Formula & Case & Theory & Remark & Result \\
\hline
amorphous ternary oxide containing indium and zinc in a mole ratio of 1 to 3 & O atom (bonded to 1 In and 3 Zn; 3.92 Å from the defect) at interstitial H (charge +1; as a hydroxyl; nearest metals Zn at 2.3 Å, Zn at 2.5 Å, Zn at 2.5 Å, Zn at 2.5 Å and In at 2.6 Å) & LAK on r²SCAN geometries & such values missed their lab check; a learned potential made the glass & nuclear quadrupole coupling constant C_Q of ¹⁷O -2.61 MHz \\
amorphous ternary oxide containing indium and gallium in a mole ratio of 1 to 5 & O atom (bonded to 3 Ga; 2.84 Å from the defect) at an O vacancy with one H 3.2 Å away (charge -1; as H on metal; the missing O was bonded to 3 Ga; the metals nearest to the vacant site are Ga at 1.6 Å, In at 1.8 Å, Ga at 2.1 Å, Ga at 3.1 Å and Ga at 3.4 Å) & HSE06 on r²SCAN geometries & such values missed their lab check; a learned potential made the glass; metals trap two of the electrons, and in HSE06 such forms are almost never as stable as charge +1 & nuclear quadrupole coupling constant C_Q of ¹⁷O 6.84 MHz \\
amorphous InGaZnO_x (In/Ga/Zn molar ratio 1/3/2) & O atom (bonded to 1 In and 2 Ga; 3.74 Å from the defect) (the lower in coupling of 2 such) at interstitial H (charge +1; as a hydroxyl; nearest metals Ga at 2.4 Å, In at 2.5 Å, In at 2.5 Å, Zn at 2.7 Å and Ga at 2.9 Å) & HSE06 on r²SCAN geometries & such values missed their lab check; a learned potential made the glass & nuclear quadrupole coupling constant C_Q of ¹⁷O 4.56 MHz \\
amorphous InGaZnO_x (In/Ga/Zn molar ratio 2/3/1) & O atom (bonded to 2 In, 1 Ga and 1 Zn; 2.98 Å from the defect) at an O vacancy holding one H (charge -1; as H on metal; the missing O was bonded to 2 In, 1 Ga and 1 Zn; nearest metals In at 2.1 Å, Zn at 2.1 Å, Ga at 2.3 Å, In at 2.9 Å and Ga at 3.4 Å) & r2SCAN meta-GGA & such values missed their lab check; a learned potential made the glass; it may ionize in a larger cell; metals trap two of the electrons, and in HSE06 such forms are almost never as stable as charge +1 & nuclear quadrupole coupling constant C_Q of ¹⁷O 5.12 MHz; EFG tensor asymmetry 0.27 \\
amorphous InGaZnO_x (In/Ga/Zn molar ratio 4/1/1) & O atom (bonded to 3 In and 1 Zn; 3.91 Å from the defect) at an O vacancy with one H 3.5 Å away (charge -1; as H on metal; the missing O was bonded to 2 In and 1 Ga; the metals nearest to the vacant site are In at 1.7 Å, In at 1.8 Å, In at 2.1 Å, In at 3.0 Å and In at 3.6 Å) & LAK on r²SCAN geometries & such values missed their lab check; a learned potential made the glass; it may ionize in a larger cell; metals trap two of the electrons, and in HSE06 such forms are almost never as stable as charge +1 & nuclear quadrupole coupling constant C_Q of ¹⁷O 2.19 MHz \\
amorphous InGaZnO_x (In/Ga/Zn molar ratio 2/1/2) & O atom (bonded to 1 In, 1 Ga and 1 Zn; 2.54 Å from the defect) at an O vacancy (charge +2; the missing O was bonded to 2 In and 1 Zn; nearest metals In at 1.7 Å, In at 2.4 Å, Zn at 2.8 Å, Ga at 3.1 Å and Zn at 3.5 Å) & r2SCAN meta-GGA & such values missed their lab check; a learned potential made the glass; the sign means little, as η is near 1 & nuclear quadrupole coupling constant C_Q of ¹⁷O -4.92 MHz; EFG tensor asymmetry 0.96 \\
amorphous InGaZnO_x (In/Ga/Zn molar ratio 1/2/1) & O atom (bonded to 2 In and 1 Ga at 1.79 to 2.25 Å), pristine, quenched model 5 & HSE06 on r²SCAN geometries & such values missed their lab check; a learned potential made the glass & nuclear quadrupole coupling constant C_Q of ¹⁷O 4.93 MHz \\
amorphous InGaZnO_x (In/Ga/Zn molar ratio 3/1/1) & O atom (bonded to 3 In and 1 Ga; 3.99 Å from the defect) at an O vacancy (charge 0; the missing O was bonded to 2 In and 1 Ga; nearest metals In at 1.4 Å, Ga at 1.8 Å, In at 2.9 Å, In at 3.3 Å and Zn at 3.5 Å) & r2SCAN meta-GGA & such values missed their lab check; a learned potential made the glass; includes a lasting rearrangement of the glass & nuclear quadrupole coupling constant C_Q of ¹⁷O -2.42 MHz; EFG tensor asymmetry 0.42 \\
amorphous In-Ga oxide (In:Ga = 1:1) & O atom (bonded to 3 In and 1 Ga; 3.32 Å from the defect) at an O vacancy holding one H (charge -1; as H on metal; the missing O was bonded to 1 In and 2 Ga; nearest metals Ga at 1.7 Å, In at 2.0 Å, Ga at 3.0 Å, Ga at 3.5 Å and Ga at 3.5 Å) & LAK on r²SCAN geometries & such values missed their lab check; a learned potential made the glass; it may ionize in a larger cell; metals trap two of the electrons, and in HSE06 such forms are almost never as stable as charge +1; includes a lasting rearrangement of the glass & nuclear quadrupole coupling constant C_Q of ¹⁷O 2.65 MHz \\
amorphous InGaZnO_x (In/Ga/Zn molar ratio 1/4/1) & O atom (bonded to 1 In and 2 Ga; 3.78 Å from the defect) at an O vacancy (charge +2; the missing O was bonded to 3 Ga; nearest metals Ga at 2.4 Å, Ga at 2.8 Å, Ga at 2.9 Å, Ga at 3.2 Å and Ga at 3.3 Å) & r2SCAN meta-GGA & such values missed their lab check; a learned potential made the glass; includes a lasting rearrangement of the glass & nuclear quadrupole coupling constant C_Q of ¹⁷O 4.30 MHz; EFG tensor asymmetry 0.70 \\
amorphous ternary oxide containing indium and gallium in a mole ratio of 1 to 2 & O atom (bonded to 1 In and 2 Ga at 1.86 to 2.10 Å), pristine, quenched model 7 & r2SCAN meta-GGA & such values missed their lab check; a learned potential made the glass & nuclear quadrupole coupling constant C_Q of ¹⁷O 4.61 MHz; EFG tensor asymmetry 0.24 \\
amorphous ternary oxide containing indium and zinc in a mole ratio of 2 to 1 & O atom (bonded to 3 In and 1 Zn; 3.54 Å from the defect) at an O vacancy (charge +2; the missing O was bonded to 3 In; nearest metals In at 2.0 Å, In at 2.0 Å, In at 2.2 Å, In at 3.4 Å and In at 3.4 Å) & r2SCAN meta-GGA & such values missed their lab check; a learned potential made the glass & nuclear quadrupole coupling constant C_Q of ¹⁷O -3.11 MHz; EFG tensor asymmetry 0.53 \\
amorphous InGaZnO_x (In/Ga/Zn molar ratio 10/1/1) & O atom (bonded to 3 In and 1 Zn; 3.47 Å from the defect) at an O vacancy (charge 0; the missing O was bonded to 3 In and 1 Zn; nearest metals In at 2.1 Å, In at 2.1 Å, Zn at 2.6 Å, In at 2.9 Å and Zn at 3.7 Å) & HSE06 on r²SCAN geometries & such values missed their lab check; a learned potential made the glass & nuclear quadrupole coupling constant C_Q of ¹⁷O 2.05 MHz \\
amorphous ternary oxide containing indium and zinc in a mole ratio of 1 to 5 & O atom (bonded to 2 In and 2 Zn at 1.95 to 2.37 Å), pristine, quenched model 4 & HSE06 on r²SCAN geometries & such values missed their lab check; a learned potential made the glass & nuclear quadrupole coupling constant C_Q of ¹⁷O -2.28 MHz \\
amorphous InGaZnO_x (In/Ga/Zn molar ratio 2/1/3) & O atom (bonded to 4 In; 2.66 Å from the defect) at an O vacancy holding one H (charge -1; as H on metal; the missing O was bonded to 1 In, 1 Ga and 1 Zn; nearest metals Zn at 1.7 Å, Ga at 1.7 Å, In at 2.3 Å, In at 2.8 Å and Zn at 3.2 Å) & r2SCAN meta-GGA & such values missed their lab check; a learned potential made the glass; it may ionize in a larger cell; metals trap two of the electrons, and in HSE06 such forms are almost never as stable as charge +1 & nuclear quadrupole coupling constant C_Q of ¹⁷O -2.52 MHz; EFG tensor asymmetry 0.70 \\
amorphous In-Ga-Zn oxide (In:Ga:Zn = 1:1:4) & O atom (bonded to 1 In, 1 Ga and 2 Zn; 2.80 Å from the defect) at interstitial H (charge -1; as H on metal; nearest metals In at 1.8 Å, In at 2.1 Å, Zn at 2.2 Å, Zn at 2.4 Å and Zn at 3.2 Å) & LAK on r²SCAN geometries & such values missed their lab check; a learned potential made the glass; usually not the lowest form at this charge & nuclear quadrupole coupling constant C_Q of ¹⁷O 2.67 MHz \\